First-principles data

- S at the symmetric [1-100] tilt grain boundary with (11-21) boundary plane in hcp Ru, one Ru atom replaced by solute per 0.84 nm² of GB, 0.7 Å from the boundary plane: DFT (r2SCAN) (remark: this method missed its lab check) segregation energy from a substitutional site in bulk Ru (negative if bound) -1.40 eV
- S at the coincidence interface of Ru(0001) with Ti-terminated TiN(111), substituting for Ru 0.7 Å from the interface plane, one solute atom per 1.01 nm², matched at 16:13 surface cells, rotated by 13.9°, TiN strained by 0.3% and 0.3%: DFT (r2SCAN) (remark: not checked against measurements; an idealized interface, with no sites tried inside the TiN) segregation energy from a substitutional site in bulk Ru (negative if bound) -1.36 eV
- Ti impurity at the coincidence-matched Ru(0001)/Ta(110) (bcc) heterointerface, A = 0.76 nm² per solute, coincidence lattice of 6:5 surface meshes, azimuthal rotation 19.5°, Ta strained by 0.2% and -1.8%: DFT (PBEsol) (remark: not checked against measurements; an idealized interface, with no sites tried inside the Ta) segregation energy from a substitutional site in bulk Ru (negative if bound) (most stable site) -0.23 eV
- Mg at the coincidence interface of Ru(0001) with β-Si3N4(0001), substituting for Ru 0.9 Å from the interface plane, one solute atom per 1.58 nm², matched at 25:3 surface cells, rotated by 30°, Si3N4 strained by 2.6% and 2.6%: DFT (r2SCAN) (remark: not checked against measurements; an idealized interface, with no sites tried inside the Si3N4) segregation energy from a substitutional site in bulk Ru (negative if bound) -1.26 eV